Calculated properties

According to DFT-PBE, Cu3TaSe4 [P-43m] (lattice parameters set to Cu3TaS4 values) has a static dielectric constant κ of 8.
According to DFT-PBEsol, Si2As2O [Cmc21] has an E_form of -0.7 eV/atom.
At the DFT-PBE level, PdAuSb8 [C222] shows a crystal density of 7.979 g/cm3, a mean distance to the closest neighbouring atom of 2.819 Å, a cell parameter a of 6.416 Å, a b-axis lattice constant of 12.53 Å, a lattice constant c of 6.615 Å and a mean bond length between the Sb site and its 4 nearest neighbours of 3.013 Å.
According to DFT-PBEsol, Mg2ZnO3 [P-3m1] (uniaxial [0001] strain of -1.5%) has an E_strain of 2.058 meV/atom and a uniaxial normal stress (compression negative) of -4.382 GPa.